Calculated properties

Within HSE06 ΔSCF on r2SCAN geometries, an In atom (with a share of the trapped electrons; neighbours O at 2.17, 2.18, 2.50 and 2.53 Å; nearest metal Zn at 2.66 Å; 1.79 Å from the defect) at an O vacancy holding one H (charge -1; as H on metal; the missing O was bonded to 1 In and 3 Zn; nearest metals Zn at 1.7 Å, In at 1.8 Å, Zn at 2.2 Å, Zn at 2.5 Å and Zn at 3.5 Å) in In-Ga-Zn oxide (amorphous, 1:1:2 metal atomic ratio) (remark: not checked against measurements; a learned potential made the glass; it may ionize in a larger cell; metals trap two of the electrons, and in HSE06 such forms are almost never as stable as charge +1; without the cell's charged background, about 0.2 eV higher per unit of positive charge) is found to have a core-electron binding energy shift ΔCEBE of In 3d from the In mean in the defect-free film of -0.92 eV. gaseous CoCp(CO)(CNMe) (name: carbonyl(cyclopentadienyl)(methyl isocyanide)cobalt) was studied in binary-encounter-Bethe (BEB) theory on G0W0 levels//ωB97X-D3(BJ) (remark: not checked against measurements), where its maximum total electron-impact ionization cross section equals 26.8 Å² and its incident electron energy at maximum ionization cross section equals 83 eV. Within HISS, interstitial O near SiO2 on polar Al0.25Ga0.75N faces (0.4 Å into the amorphous SiO2 from interface 2, the N face, (000-1), of Al0.25Ga0.75N against SiO2, bonded to 1 N + 1 Si at charge +1, bonded to 1 Al + 1 Ga + 1 Si at charge -2) (remark: one site in one model; not converged with the cell's size; the same calculation in HSE06 missed its lab check) is found to have a (0/-2) charge transition level above the VBM of Al0.25Ga0.75N of 3.56 eV. Within ωB97M-V/SMD//B3LYP-D4, the second transition state in the aqueous cleavage of the Si-F bond of Si(OH)3-F by water (4 further explicit waters, in pure water, associative path; at this point: H transfer) is found to have a Wiberg bond order between the central Si and the leaving F of 0.49, a central Si atomic charge (IAO) of 1.92 e and an intrinsic atomic orbital (IAO) charge of the departing fluorine of -0.66 e. The recoil ejection of F from the surface of bare MgO(100) modified by 2:1 F-for-O replacement (5.7/nm²) (outermost surface F, 3-fold coordinated to Mg, kicked straight out along the normal, lateral cell area 1.41 nm², 0 K) was studied in RPBE on r2SCAN geometries (remark: not checked against measurements), where its unrelaxed removal energy of neutral F (all atoms fixed) equals 7.13 eV. Within GGA-PBEsol, Sn substituting for Au at the Σ9 (221)[1-10] symmetric tilt grain boundary in fcc Au (1 Sn atom per 0.51 nm² of GB, loaded normal to the GB at 0 K, lateral dimensions fixed, 76-site bicrystal, minimum width 5.8 Å, GB spacing 13 Å, strain relative to the clean bicrystal length, tension positive) is found to have a stress along the loading direction at 0% strain of -1.1 GPa, a stress along the loading direction at 3% strain of 4.0 GPa, a stress along the loading direction at 6% strain of 7.5 GPa, a stress along the loading direction at 9% strain of 9.5 GPa, a stress along the loading direction at 12% strain of 10.2 GPa and a stress along the loading direction at 12.75% strain of 7.8 GPa. Cu at the Σ3(112)[1-10] symmetric tilt GB in fcc Al (substitutional at Al site, 1.28 solute atoms/nm²) was studied in PBEsol + Landauer transport (remark: the same calculation in r2SCAN missed its lab check on pure metals' clean boundaries; the solute changed the boundary's structure; may not be converged), where its change in specific resistance relative to the clean grain boundary equals -0.016 fΩ m², its specific resistance equals 0.280 fΩ m², its ⟨R⟩, average electron reflection probability equals 29.5 % and its Landauer conductance divided by cross-sectional area equals 1.053 ×10¹⁵ S/m². Within r²SCAN, one Br atom captured by the Co monovacancy in cobalt monosilicide (P213, cubic) (bromine with 7 Si and 6 Co in its coordination shell) is found to have a Bader charge on Br of -0.77 e and a Br Bader volume of 15.9 Å³. an intermediate of the gas-phase ligand exchange Ru(C2H5)Cp(CO)2 + Al(CH3)3 → Ru(C2H5)(CH3)(CO)2 + Al(CH3)2Cp (S = 0, new bonds formed and old bonds not yet broken) was studied in PBE0-D3(BJ)//ωB97X-D3(BJ) (remark: not checked against measurements), where its 298 K enthalpy referenced to the isolated reactants equals 41.4 kJ mol⁻¹. Within r2SCAN with HSE06 band edges, aluminum-site chromium in Ga7AlAs8 (F-43m, cubic) (ordered phase of the alloy, optimal growth conditions for incorporation, chemical potentials of -0.75 eV (Cr) and -1.21 eV (Al) relative to their elemental references) (remark: not checked against measurements) is found to have a formation energy E_f of the defect with charge +1 for a Fermi level at the top of the valence band of 1.10 eV, a formation energy E_f of the defect with charge 0 for a Fermi level at the top of the valence band of 1.43 eV, a formation energy E_f of the defect with charge -1 for a Fermi level at the top of the valence band of 2.31 eV, a formation energy E_f of the defect with charge -2 for a Fermi level at the top of the valence band of 3.84 eV and a formation energy ΔEf with the Fermi level at the center of the bandgap of 1.43 eV. Silicon-site silver in quartz (silicon dioxide) (P3221, trigonal) (total magnetization (μB): 2 for q = +1, 1 for q = 0) was studied in r²SCAN (remark: the same atoms are lower as another defect; one charge would lose its carrier to a band; such barriers missed their lab check, and real ones can be far lower), where its classical hole capture barrier at charge 0 from the configuration coordinate diagram equals 0.14 eV. Gallium-site gold in gallium(III) arsenide (total magnetization (μB): 3 for q = +1, 2 for q = 0) was studied in r²SCAN (remark: the spin is unsure; one charge would lose its carrier to a band; from an extrapolated curve; such barriers missed their lab check, and real ones can be far lower), where its classical barrier for electron capture at charge state +1 (configuration-coordinate diagram) equals 1.95 eV, its non-radiative electron-capture barrier by Marcus theory, starting from charge state +1 equals 2.06 eV and its Marcus barrier height for hole trapping at the defect with charge 0 equals 0.11 eV. The ligand transfer F* + Al(CH3)3 → CH3* + AlF(CH3)2, which hands CH3 to a top Al atom (originally bonded to 2 O and 2 F; already with 1 CH3 in place of as many F) on fluorinated α-Al2O3(0001) with 10.2 F/nm² (1.37 nm² surface cell) was studied in r2SCAN+rVV10 (remark: this method missed its lab check on barriers; a higher saddle may lie on the way; a lower path may exist; a more strongly bound state lies off this path; the ligand ends on another atom; the saddle may be that of another motion; the starting surface has a lower form), where its overall barrier including desorption (largest rise from any state to a later one) equals 1.01 eV. the transition state for the gas-phase ligand-exchange reaction WO2(C2H5)Cl + Zn(C2H5)2 → WO2(C2H5)2 + Zn(C2H5)Cl (via the spin-singlet route) was studied in ωB97X-D3(BJ), where its magnitude of the imaginary vibrational frequency equals 29 cm⁻¹, its length of the additional O-Zn bond between the two reactants equals 1.84 Å, its Mayer bond order of the additional O–Zn bond between the two reactants equals 0.70 and its q_Hirshfeld (first reactant fragment) equals -0.33 e. Ti on Be's site next to a vacancy of Be in wurtzite BeO (P63mc) (in the lowest form on its migration path) was studied in r²SCAN (remark: a rival form or path lies close; not checked against measurements), where its lowest principal value of the force dipole tensor at defect charge q = 0 (positive when it dilates the crystal) equals 3.5 eV, its middle principal value of the elastic dipole tensor Pij at q = 0 (positive = expands the crystal) equals 13.6 eV and its largest eigenvalue of the defect force-dipole tensor at charge 0 (positive when the defect expands the lattice) equals 18.4 eV. chlorine transfer to the surface (Si2Cl6* → SiCl2SiCl3* + Cl*) on tetragonal MoSi2(112) with Si termination and an initial Si adatom density of 16.9 nm⁻² (surface cell area 1.24 nm²) was studied in RPBE//rev-vdW-DF2 (remark: the layer has a lower arrangement that the search missed; the surface itself rearranges; counts from the reactant's rearranged layer; DFT didn't follow the whole path), where its energy of the activated complex relative to the reactant in the gas phase equals 1.25 eV.